First-principles data

TiPtPb (F-43m)
functional: LDA
Poisson's ratio (Hill average): 0.352
longitudinal speed of sound in a polycrystal: 4.106 km/s
transverse speed of sound in a polycrystal: 1.964 km/s
elastic Debye temperature: 242.8 K

Sr₂CdSeO₆ (Fm-3m)
functional: r2SCAN
Poisson's ratio (Hill average): 0.302
longitudinal speed of sound in a polycrystal: 6.136 km/s
transverse speed of sound in a polycrystal: 3.268 km/s
elastic Debye temperature: 464.2 K

ordered Si₀.₅Ge₀.₅O₂ (Cmmm)
functional: PBEsol
remark: doubtful: two programs disagree under PBEsol
Poisson's ratio (Hill average): 0.238
longitudinal speed of sound in a polycrystal: 9.580 km/s

ordered Hf₃Ge₀.₅Si₀.₅ (Pm-3)
functional: PBEsol
Poisson's ratio (Hill average): 0.313
longitudinal speed of sound in a polycrystal: 3.929 km/s
transverse speed of sound in a polycrystal: 2.049 km/s
elastic Debye temperature: 255.3 K

CaLa2O4 (Fd-3m)
functional: CAM-B3LYP
Poisson's ratio (Hill average): 0.311
longitudinal speed of sound in a polycrystal: 5.618 km/s
transverse speed of sound in a polycrystal: 2.943 km/s
elastic Debye temperature: 368.6 K

Ir7Sn (Fm-3m)
functional: r2SCAN
Poisson's ratio (Hill average): 0.272
longitudinal speed of sound in a polycrystal: 5.263 km/s
transverse speed of sound in a polycrystal: 2.943 km/s
elastic Debye temperature: 396.8 K

Ca₂AlNbO₆ (Fm-3m), using the Sr₂AlNbO₆ cell parameters
functional: PBEsol
Poisson's ratio (Hill average): 0.243
longitudinal speed of sound in a polycrystal: 8.160 km/s
transverse speed of sound in a polycrystal: 4.755 km/s
elastic Debye temperature: 691.4 K

Cr₃Sn (Pm-3n)
functional: LDA
Poisson's ratio (Hill average): 0.325
longitudinal speed of sound in a polycrystal: 6.344 km/s
transverse speed of sound in a polycrystal: 3.228 km/s
elastic Debye temperature: 458.9 K

rocksalt YAs
functional: LDA
Poisson's ratio (Hill average): 0.234
longitudinal speed of sound in a polycrystal: 5.374 km/s
transverse speed of sound in a polycrystal: 3.167 km/s
elastic Debye temperature: 366.4 K

CaFeSb2O6 (R3)
functional: PBEsol
remark: doubtful
Poisson's ratio (Hill average): 0.323
longitudinal speed of sound in a polycrystal: 4.631 km/s

Mn₃Fe₂Pd (P3m1), using the Mn₃Fe₂Ni cell parameters
functional: r2SCAN
Poisson's ratio (Hill average): 0.333
longitudinal speed of sound in a polycrystal: 5.599 km/s
transverse speed of sound in a polycrystal: 2.801 km/s
elastic Debye temperature: 399.3 K

GaSeO (P1)
functional: PBEsol
Poisson's ratio (Hill average): 0.361
longitudinal speed of sound in a polycrystal: 3.973 km/s
transverse speed of sound in a polycrystal: 1.854 km/s
elastic Debye temperature: 243.5 K

KBaP (F-43m)
functional: HSE06
Poisson's ratio (Hill average): 0.287
longitudinal speed of sound in a polycrystal: 3.742 km/s
transverse speed of sound in a polycrystal: 2.046 km/s
elastic Debye temperature: 203.8 K

RaO (Fm-3m)
functional: HSE06
Poisson's ratio (Hill average): 0.291
longitudinal speed of sound in a polycrystal: 3.597 km/s
transverse speed of sound in a polycrystal: 1.953 km/s
elastic Debye temperature: 227.2 K

RuNi3 (Pm-3m)
functional: r2SCAN
Poisson's ratio (Hill average): 0.322
longitudinal speed of sound in a polycrystal: 6.173 km/s
transverse speed of sound in a polycrystal: 3.162 km/s
elastic Debye temperature: 470.2 K

rhombohedral LaAlO3 (R-3c)
functional: r2SCAN
Poisson's ratio (Hill average): 0.313
longitudinal speed of sound in a polycrystal: 6.969 km/s
transverse speed of sound in a polycrystal: 3.633 km/s
elastic Debye temperature: 546.1 K

elpasolite Cs₂KCrF₆
functional: LDA+U
Poisson's ratio (Hill average): 0.299
longitudinal speed of sound in a polycrystal: 4.211 km/s
transverse speed of sound in a polycrystal: 2.255 km/s
elastic Debye temperature: 293.1 K

Ba2RuN2 (I4/mmm)
functional: r2SCAN
Poisson's ratio (Hill average): 0.315
longitudinal speed of sound in a polycrystal: 4.024 km/s
transverse speed of sound in a polycrystal: 2.090 km/s
elastic Debye temperature: 246.1 K

ordered Sc₀.₂₅In₀.₇₅N (Pm-3m)
functional: PBEsol
Poisson's ratio (Hill average): 0.255
longitudinal speed of sound in a polycrystal: 6.610 km/s
transverse speed of sound in a polycrystal: 3.788 km/s
elastic Debye temperature: 544.2 K

Na₉PTe₃ (Pm-3m)
functional: PBEsol+D3(BJ)
Poisson's ratio (Hill average): 0.267
longitudinal speed of sound in a polycrystal: 3.953 km/s
transverse speed of sound in a polycrystal: 2.228 km/s
elastic Debye temperature: 247.3 K

LiTiRhPb (F-43m), on the lattice of LiZrRhPb
functional: optB88-vdW
Poisson's ratio (Hill average): 0.381
longitudinal speed of sound in a polycrystal: 3.471 km/s
transverse speed of sound in a polycrystal: 1.524 km/s
elastic Debye temperature: 195.2 K

Kr (Fm-3m)
functional: PBEsol+D3(BJ)
Poisson's ratio (Hill average): 0.259

Lu₃GaO (Pm-3m)
functional: PBEsol
Poisson's ratio (Hill average): 0.281
longitudinal speed of sound in a polycrystal: 3.944 km/s
transverse speed of sound in a polycrystal: 2.178 km/s
elastic Debye temperature: 273.3 K

double perovskite Cs₂NaScCl₆
functional: PBEsol+U+D3(BJ)
Poisson's ratio (Hill average): 0.258
longitudinal speed of sound in a polycrystal: 3.739 km/s
transverse speed of sound in a polycrystal: 2.136 km/s
elastic Debye temperature: 236.0 K

Zn₃CuO (Pm-3m), using the Ni₃CuO cell parameters
functional: PBEsol
Poisson's ratio (Hill average): 0.410
longitudinal speed of sound in a polycrystal: 6.725 km/s
transverse speed of sound in a polycrystal: 2.630 km/s
elastic Debye temperature: 407.6 K

NaH (Fm-3m)
functional: AM05
Poisson's ratio (Hill average): 0.161
longitudinal speed of sound in a polycrystal: 5.814 km/s
transverse speed of sound in a polycrystal: 3.696 km/s
elastic Debye temperature: 499.4 K

LiZrRhPb (F-43m)
functional: rVV10
Poisson's ratio (Hill average): 0.311
longitudinal speed of sound in a polycrystal: 4.293 km/s
transverse speed of sound in a polycrystal: 2.249 km/s
elastic Debye temperature: 285.4 K

NaSrGeNbO₆ (F-43m)
functional: BEEF-vdW
Poisson's ratio (Hill average): 0.240
longitudinal speed of sound in a polycrystal: 7.757 km/s
transverse speed of sound in a polycrystal: 4.535 km/s
elastic Debye temperature: 655.6 K

TiMnIrGe (F-43m)
functional: HSE06
Poisson's ratio (Hill average): 0.262
longitudinal speed of sound in a polycrystal: 6.087 km/s
transverse speed of sound in a polycrystal: 3.456 km/s
elastic Debye temperature: 483.8 K

MgNbRuAl (F-43m)
functional: N12
Poisson's ratio (Hill average): 0.318
longitudinal speed of sound in a polycrystal: 6.042 km/s
transverse speed of sound in a polycrystal: 3.120 km/s
elastic Debye temperature: 418.3 K

Rh7Ag (Fm-3m)
functional: PBEsol
Poisson's ratio (Hill average): 0.289
longitudinal speed of sound in a polycrystal: 5.961 km/s
transverse speed of sound in a polycrystal: 3.249 km/s
elastic Debye temperature: 449.3 K

MoCr₄Al (F-43m)
functional: PBEsol
Poisson's ratio (Hill average): 0.309
longitudinal speed of sound in a polycrystal: 7.223 km/s
transverse speed of sound in a polycrystal: 3.796 km/s
elastic Debye temperature: 544.9 K